According to PET-OMat-S (machine-learned potential), the neutral chlorine vacancy (site 3 of 4) in NaAgCl2 [P2/m] (24-atom cell, chemical potentials of the pure elements) has an energy of formation of 2.76 eV.

According to LDA, a neutral Sb-on-As antisite (next to 4 In) in InAlAsSb [P3m1] (36-atom cell, from the pure elements) (remark: doubtful: it includes the strain energy of another functional's geometry) has an energy of formation of 0.19 eV.

At the PBEsol level, the neutral indium vacancy in rocksalt InN [Fm-3m] (supercell of 32 atoms, under indium-rich conditions) shows an energy of formation of 3.93 eV.

According to r²SCAN, neutral hydrogen at an interstitial site in ordered GeS0.25Te0.75 [Cm] (32-atom cell, chemical potentials of the pure elements) has an energy of formation of 0.98 eV.

At the MACE-MPA-0 (machine-learned potential) level, a neutral C vacancy in Nb2CO [R-3m] (28-atom cell, from the pure elements) shows an energy of formation of 1.07 eV.

At the r2SCAN+D3(BJ) level, a neutral Al vacancy in Mg2GaAl3O8 [R-3m] (28-atom cell, from the pure elements) (remark: doubtful: it includes the strain energy of another functional's geometry) shows an energy of formation of 12.74 eV.

According to r²SCAN, neutral hydrogen at an interstitial site in Al4N3P [P-43m] (64-atom cell, chemical potentials of the pure elements) has an energy of formation of 0.09 eV.

According to r2SCAN+D3(BJ), a neutral Se vacancy in VSeO4 [P21/c] (48-atom cell, from the pure elements) (remark: doubtful: it includes the strain energy of another functional's geometry) has an energy of formation of 1.04 eV.

According to PBEsol, the neutral nitrogen vacancy (next to 2 Al and 4 Ga) in ordered Ga0.5Al0.5N [P4/mmm] (referenced to the elemental phases, 32 atoms per supercell, biaxial ε_∥ = +0.8% in (001)) has an energy of formation of 3.66 eV.

According to r2SCAN+D3(BJ), the neutral lithium vacancy (14-fold site) in α-LiH2N [I-4] (32-atom cell, chemical potentials of the pure elements) (remark: doubtful: it includes the strain energy of another functional's geometry) has an energy of formation of 3.78 eV.

According to PBE, a neutral Sb-on-Cu antisite in SrCuSb [P63/mmc] (24-atom cell, from the pure elements) has an energy of formation of 1.03 eV.

At the PBE level, neutral antisite tellurium on the selenium sublattice (site 1 of 2) in CsRbTeSe4 [Cm] (28-atom cell, chemical potentials of the pure elements) (remark: doubtful: it includes the strain energy of another functional's geometry) shows an energy of formation of 0.27 eV.